1. a single Cl adatom on bare ZrN(100): transition-state theory on rev-vdW-DF2 with r2SCAN+rVV10's prefactor (remark: the same calculation in r2SCAN+rVV10 missed its lab check on barriers; the saddle is unconfirmed; the program warned about an electronic state; only a scale, as the barrier is under 3 kT) hop frequency per pathway in the easiest direction at 400 °C 7.1e+10 s⁻¹
2. monoclinic HfO₂, complex formed by a substitutional titanium impurity at the hafnium site and a substitutional tin impurity at the hafnium site, charge -1, spin 1/2, about C1 symmetry, nucleus: Ti with 7 O at 2.02 to 2.28 Å, part of the defect and with the most spin: DD-PBE0 on HSE06 geometries N↑ − N↓ in the atom's Voronoi cell 0.899 electrons
3. Ru interstitial in hydrogenated amorphous silicon carbonitride (a-SiCN:H, 39 at.% H), charge 0, mean over cells: PBEsol on r2SCAN geometries (remark: not checked against measurements; the glass is a bond-switching model; a lower path may be missing) migration barrier over 10 Å from the lowest-energy site 2.95 eV
4. amorphous oxide with a metal composition of In:Ga:Zn = 3:1:1, O atom (bonded to 3 In and 1 Zn; 3.24 Å from the defect) at an O vacancy with one H 3.9 Å away (charge +1; as H on metal; the missing O was bonded to 1 In and 3 Zn; the metals nearest to the vacant site are Zn at 2.0 Å, Zn at 2.1 Å, Zn at 2.4 Å, In at 2.5 Å and In at 3.0 Å): r2SCAN (remark: not checked against measurements; a learned potential made the glass; without the cell's charged background, about 0.2 eV higher per unit of positive charge; with the core hole its sign may differ) initial-state O 1s core-level binding energy shift relative to the O average in the defect-free film 0.27 eV, initial-state O 1s core-level shift (CLS) from the same atom's binding energy in the pristine structure 0.14 eV